DFT results

Q: What does r2SCAN give for Ta4C2PS (P-6m2)?
A: The imaginary part of the interband dielectric function at 3 eV is 11 and the imaginary part of the interband dielectric function at 5 eV is 10.

Q: What does r2SCAN give for CoNi (R-3m)?
A: The imaginary part of the interband dielectric function at 3 eV is 15 and the imaginary part of the interband dielectric function at 5 eV is 4.1.

Task: estimate the r2SCAN result for CaAg2Zn10 (Fmmm).
Answer: imaginary part of the interband dielectric function at 0.5 eV 151, imaginary part of the interband dielectric function at 0.75 eV 81, imaginary part of the interband dielectric function at 1 eV 49, imaginary part of the interband dielectric function at 1.25 eV 32, imaginary part of the interband dielectric function at 1.5 eV 24 and imaginary part of the interband dielectric function at 2 eV 16

Q: What does r2SCAN give for Y3PtGa3Sn2 (P-62m)?
A: The imaginary part of the interband dielectric function at 3 eV is 15 and the imaginary part of the interband dielectric function at 5 eV is 7.1.

Q: What does r2SCAN give for ScTiAs2 (R-3m)?
A: The imaginary part of the interband dielectric function at 0.5 eV is 24, the imaginary part of the interband dielectric function at 0.75 eV is 16, the imaginary part of the interband dielectric function at 1 eV is 18, the imaginary part of the interband dielectric function at 1.25 eV is 14, the imaginary part of the interband dielectric function at 1.5 eV is 14 and the imaginary part of the interband dielectric function at 2 eV is 13.

Task: estimate the r2SCAN result for Y3Mg2RhIr2Sn (Amm2).
Answer: imaginary part of the interband dielectric function at 3 eV 14 and imaginary part of the interband dielectric function at 5 eV 7.0

Q: What does r2SCAN give for MnAgAuZn (F-43m)?
A: The imaginary part of the interband dielectric function at 3 eV is 6.8 and the imaginary part of the interband dielectric function at 5 eV is 6.8.

Task: estimate the r2SCAN result for CaPtGeSi2 (I4mm).
Answer: imaginary part of the interband dielectric function at 0.5 eV 36, imaginary part of the interband dielectric function at 0.75 eV 62, imaginary part of the interband dielectric function at 1 eV 41, imaginary part of the interband dielectric function at 1.25 eV 35, imaginary part of the interband dielectric function at 1.5 eV 20 and imaginary part of the interband dielectric function at 2 eV 13

Task: estimate the r2SCAN result for BaPd6Au6 (Immm).
Answer: imaginary part of the interband dielectric function at 3 eV 11 and imaginary part of the interband dielectric function at 5 eV 5.6

Task: estimate the r2SCAN result for ScAgGa2 (P4/mmm).
Answer: imaginary part of the interband dielectric function at 0.5 eV 29, imaginary part of the interband dielectric function at 0.75 eV 34, imaginary part of the interband dielectric function at 1 eV 26, imaginary part of the interband dielectric function at 1.25 eV 23, imaginary part of the interband dielectric function at 1.5 eV 21 and imaginary part of the interband dielectric function at 2 eV 19

Task: estimate the r2SCAN result for YAu3In (Pmmn).
Answer: imaginary part of the interband dielectric function at 0.5 eV 92, imaginary part of the interband dielectric function at 0.75 eV 85, imaginary part of the interband dielectric function at 1 eV 55, imaginary part of the interband dielectric function at 1.25 eV 32, imaginary part of the interband dielectric function at 1.5 eV 21 and imaginary part of the interband dielectric function at 2 eV 13

Task: estimate the r2SCAN result for Mg2Cu2In (P4/mbm).
Answer: imaginary part of the interband dielectric function at 3 eV 6.0 and imaginary part of the interband dielectric function at 5 eV 3.0

Task: estimate the r2SCAN result for Sc6RuGa5 (Cmmm).
Answer: imaginary part of the interband dielectric function at 3 eV 18 and imaginary part of the interband dielectric function at 5 eV 8.3

Task: estimate the r2SCAN result for Ca2Ru2Si2B (C2/m).
Answer: imaginary part of the interband dielectric function at 0.5 eV 29, imaginary part of the interband dielectric function at 0.75 eV 19, imaginary part of the interband dielectric function at 1 eV 16, imaginary part of the interband dielectric function at 1.25 eV 20, imaginary part of the interband dielectric function at 1.5 eV 17 and imaginary part of the interband dielectric function at 2 eV 13

Q: What does r2SCAN give for Ca2Pd5Cu2Ag (P4/mbm)?
A: The imaginary part of the interband dielectric function at 3 eV is 11 and the imaginary part of the interband dielectric function at 5 eV is 4.9.

Q: What does r2SCAN give for AuGaSn2 (R3m)?
A: The imaginary part of the interband dielectric function at 3 eV is 13 and the imaginary part of the interband dielectric function at 5 eV is 3.7.

Task: estimate the r2SCAN result for La2IrPd3Ge4 (P-4m2).
Answer: imaginary part of the interband dielectric function at 0.5 eV 65, imaginary part of the interband dielectric function at 0.75 eV 50, imaginary part of the interband dielectric function at 1 eV 28, imaginary part of the interband dielectric function at 1.25 eV 22, imaginary part of the interband dielectric function at 1.5 eV 18 and imaginary part of the interband dielectric function at 2 eV 14

Q: What does r2SCAN give for YCuAgSi2 (I-4m2)?
A: The imaginary part of the interband dielectric function at 0.5 eV is 15, the imaginary part of the interband dielectric function at 0.75 eV is 37, the imaginary part of the interband dielectric function at 1 eV is 27, the imaginary part of the interband dielectric function at 1.25 eV is 19, the imaginary part of the interband dielectric function at 1.5 eV is 19 and the imaginary part of the interband dielectric function at 2 eV is 16.

Task: estimate the r2SCAN result for Pd2PtAgB (P4/mmm).
Answer: imaginary part of the interband dielectric function at 3 eV 8.1 and imaginary part of the interband dielectric function at 5 eV 4.1

Task: estimate the r2SCAN result for YZr2Zn (Immm).
Answer: imaginary part of the interband dielectric function at 3 eV 15 and imaginary part of the interband dielectric function at 5 eV 7.0

Q: What does r2SCAN give for Ti5NbRu6 (Immm)?
A: The imaginary part of the interband dielectric function at 0.5 eV is 24, the imaginary part of the interband dielectric function at 0.75 eV is 31, the imaginary part of the interband dielectric function at 1 eV is 22, the imaginary part of the interband dielectric function at 1.25 eV is 18, the imaginary part of the interband dielectric function at 1.5 eV is 21 and the imaginary part of the interband dielectric function at 2 eV is 35.

Task: estimate the r2SCAN result for SrMg6In2 (P4/mmm).
Answer: imaginary part of the interband dielectric function at 3 eV 7.5 and imaginary part of the interband dielectric function at 5 eV 1.8

Q: What does r2SCAN give for RhPd2AuIn4 (R-3m)?
A: The imaginary part of the interband dielectric function at 0.5 eV is 38, the imaginary part of the interband dielectric function at 0.75 eV is 16, the imaginary part of the interband dielectric function at 1 eV is 19, the imaginary part of the interband dielectric function at 1.25 eV is 17, the imaginary part of the interband dielectric function at 1.5 eV is 13 and the imaginary part of the interband dielectric function at 2 eV is 11.

Task: estimate the r2SCAN result for Sr8Pt2In (C2/m).
Answer: imaginary part of the interband dielectric function at 3 eV 5.1 and imaginary part of the interband dielectric function at 5 eV 3.4